Formula, Space group, Functional, Remark, top zone-centre optical mode [1/cm]
HfWO₄, Cmmm, SevenNet-0 (machine-learned potential), doubtful: it relaxed to a cell whose proportions differ from the given one's by over 8%; without LO-TO splitting, 687
Fe₈Co, I4/mmm, SevenNet-0 (machine-learned potential), without LO-TO splitting, 281
V₂TiMoO₈, Immm, CHGNet 0.3.0 (machine-learned potential), without LO-TO splitting, 582
CuIrS₂, C2/m, GGA-PBEsol, without LO-TO splitting, 425
Fe₂Co₂Pd, I4/mmm, EAM (force field), without LO-TO splitting, 284
BaAg₄Zn₄, I4/m, GGA-PBEsol, without LO-TO splitting, 223
TiSnS₃Se, Imm2, PET-OMat-S (machine-learned potential), without LO-TO splitting, 333
Co3AlSi5, C2/c, PET-OMat-S (machine-learned potential), without LO-TO splitting, 377
Ta₁₁Nb, Cmmm, SevenNet-l3i5 (machine-learned potential), without LO-TO splitting, 164
Ca₂SCl₂, R3̄m, MACE-MPA-0+D3(BJ) (machine-learned potential), without LO-TO splitting, 298
FePtPdNi, R3m, EAM (force field), without LO-TO splitting, 252
Ta₂NbCo₉, R3̄m, MACE-MPA-0 (machine-learned potential), without LO-TO splitting, 269
Ga₃Bi, P6₃/mmc, PET-OMat-S (machine-learned potential), without LO-TO splitting, 121
Y₃AlSe₂, Immm, LDA, without LO-TO splitting, 309
MgCuInTe₃, Cm, GGA-PBEsol, without LO-TO splitting, 259
Mg₂La₃Ag, P4/mmm, PET-OMAD-S (machine-learned potential), without LO-TO splitting, 190